Bi2Si3O9 (P63/m) by r2SCAN => electron effective mass in the ab plane 1.7 m_0, m_e*[001] 0.47 m_0
C8H11N4NaO8 (P-1) by r²SCAN+rVV10 => conduction-band effective mass along a 4.5 m_0, electron mass 11° off the c-axis 33 m_0
C6H7N3O2 (P21/c) by r²SCAN+rVV10 => effective mass m_n* for electrons 32° away from [101] 11 m_0, effective mass of electrons along the crystallographic b axis 16 m_0, effective mass m_n* for electrons 24° away from [10−1] 33 m_0
actinium manganese iron oxide (Ac2MnFeO6) (Cmmm) by r²SCAN+U => m_e*[001] 0.64 m_0, conduction-band effective mass along a 1.9 m_0, effective mass of electrons along the crystallographic b axis 2.3 m_0
TbSb3S6 (P2_1/m) by r²SCAN+rVV10 => effective mass of electrons along the crystallographic b axis 0.34 m_0, electron mass 5° off the c-axis 0.56 m_0, effective mass of electrons at an angle of 5° to the normal of the (100) plane 2.7 m_0
Ca3SiN3H (C2/c) by r2SCAN => conduction-band effective mass along a 0.73 m_0, effective mass of electrons along the crystallographic b axis 2.5 m_0, m_e*[001] 5.8 m_0
Zn4CdSe4S (Imm2) by r2SCAN => conduction-band effective mass along a 0.14 m_0, m_e*[001] 0.14 m_0, effective mass of electrons along the crystallographic b axis 0.14 m_0
HfSbH (P-6m2) by r2SCAN => electron effective mass in the ab plane 0.47 m_0, m_e*[001] 0.49 m_0
Ce2SrPN5 (I4/mcm) by r2SCAN => electron effective mass in the ab plane 11 m_0, m_e*[001] 8.5 m_0
cerium zirconium nitride (CeZr2N4) (R-3m) by r2SCAN => electron effective mass in the ab plane 10 m_0, m_e*[001] 31 m_0
K3Er2BiTe6 (C2/m) by r²SCAN+rVV10 => m_e* (9° from c*) 0.69 m_0, effective mass m_n* for electrons 9° away from the a axis 1.2 m_0, effective mass of electrons along the crystallographic b axis 1.4 m_0
HfTe6Cl6 (Pbcm) by r²SCAN+rVV10 => m_e*[001] 0.65 m_0, conduction-band effective mass along a 5.0 m_0, effective mass of electrons along the crystallographic b axis 6.0 m_0
copper magnesium oxide (Cu11Mg4O15) (Pm) by r2SCAN => effective mass of electrons along the crystallographic b axis 4.2 m_0
NiTe2O5 (Pnma) by r²SCAN+U => effective mass of electrons along the crystallographic b axis 1.1 m_0, conduction-band effective mass along a 1.6 m_0, m_e*[001] 8.2 m_0
K2SnCl4 (Cmmm) by r²SCAN+rVV10 => m_e*[001] 0.36 m_0, conduction-band effective mass along a 3.7 m_0, effective mass of electrons along the crystallographic b axis 8.3 m_0
strontium magnesium tin chloride (SrMgSn2Cl8) (P2/m) by r²SCAN+rVV10 => effective mass of electrons along the crystallographic b axis 0.39 m_0, electron mass 9° off the c-axis 1.0 m_0, effective mass of electrons at an angle of 9° to the normal of the (100) plane 6.8 m_0
C9H10ClNO3 (Cc) by r²SCAN+rVV10 => effective mass of electrons along the crystallographic b axis 1.5 m_0, effective mass m_n* for electrons 12° away from [101] 2.0 m_0, effective mass m_n* for electrons 7° away from [10−1] 16 m_0
copper cobalt fluoride (CuCo2F6) (P4_2/mnm) by r²SCAN+U => electron effective mass in the ab plane 2.9 m_0
K3AgO2 (Ibam) by r2SCAN => conduction-band effective mass along a 0.63 m_0, m_e*[001] 0.77 m_0, effective mass of electrons along the crystallographic b axis 0.88 m_0
sodium iridium silver hydride (Na2IrAgH6) (P-3m1) by r2SCAN => electron effective mass in the ab plane 0.54 m_0, m_e*[001] 0.49 m_0
Ba2NAt (R-3m) by r²SCAN+rVV10 => electron effective mass in the ab plane 0.49 m_0, m_e*[001] 0.87 m_0
NbKTeO6 (Ima2) by r2SCAN => effective mass of electrons along the crystallographic b axis 0.78 m_0, conduction-band effective mass along a 1.4 m_0, m_e*[001] 2.3 m_0
C9H11Cl3N6Pt (P2_1/m) by r²SCAN+rVV10 => effective mass of electrons along the crystallographic b axis 21 m_0, effective mass m_n* for electrons 20° away from the a axis 48 m_0
potassium yttrium neptunium sulfide (K4Y3NpS8) (R-3m) by r²SCAN+rVV10 => electron effective mass in the ab plane 0.49 m_0, m_e*[001] 0.77 m_0